First-principles data

Within DFT (r2SCAN), YbSc3(BO3)4 in P-1 is found to have a formation energy of -3.23 eV/atom.
YTeO4F in C2/m was studied in DFT (r2SCAN), where its formation energy equals -2.28 eV/atom.
Within DFT (r2SCAN), VCr3Al2 in P4mm is found to have a formation energy of -0.17 eV/atom.
Hf2Pd2Au2InAl in P-4m2 was studied in DFT (r2SCAN), where its formation energy equals -0.64 eV/atom.
Within DFT (r2SCAN), VCo2Al3 in P4/mmm is found to have a formation energy of -0.44 eV/atom.
Within DFT (r2SCAN), NaNpP2O7 in C2 is found to have a formation energy of -2.73 eV/atom.
Within r2SCAN+rVV10, CuGaTe2 in P3m1 is found to have a formation energy of -0.24 eV/atom. In experiments on CuGaTe2 (I-42d), the formation enthalpy is -168.2 kJ/mol.
Within DFT (r2SCAN), Mg5Ni in C2/m is found to have a formation energy of -0.02 eV/atom.
Within DFT (r2SCAN), Tl6UO12 in R-3 is found to have a formation energy of -1.29 eV/atom.
Within r2SCAN+rVV10, Cs2HgUCl6 in P21/m is found to have a formation energy of -2.06 eV/atom.
Tl2CrPaSe4 in P2/m was studied in r2SCAN+rVV10, where its formation energy equals -0.95 eV/atom.
Within DFT (r2SCAN), K3Mg2AsO6 in C2/m is found to have a formation energy of -2.03 eV/atom.
VPt8Ga2 in C2/m was studied in DFT (r2SCAN), where its formation energy equals -0.44 eV/atom.
Within DFT (r2SCAN), InTa3O9 in Pnma is found to have a formation energy of -2.79 eV/atom.
Within r2SCAN+rVV10, Na3La2CeS6 in C2/m is found to have a formation energy of -2.11 eV/atom.
Within DFT (r2SCAN), Na6O(PO4)I in F-43m is found to have a formation energy of -2.00 eV/atom.
TiRhAl5 in P4/mmm was studied in DFT (r2SCAN), where its formation energy equals -0.61 eV/atom.
Within DFT (r2SCAN), Mg2Rh3Ge2 in R3m is found to have a formation energy of -0.56 eV/atom.
Li4Fe3V3Sb2O16 in P1 was studied in r2SCAN+U, where its formation energy equals -2.09 eV/atom.
Within DFT (r2SCAN), La2CuMnSe5 in Cmc21 is found to have a formation energy of -1.53 eV/atom.
Within DFT (r2SCAN), Rb2(AsF6)Br in C2/m is found to have a formation energy of -2.50 eV/atom.
Ta3NbMn2 in P4/mmm was studied in DFT (r2SCAN), where its formation energy equals -0.04 eV/atom.
GeTe2O6 in C2/c was studied in DFT (r2SCAN), where its formation energy equals -1.22 eV/atom.
La2YIn in I4/mmm was studied in DFT (r2SCAN), where its formation energy equals -0.35 eV/atom.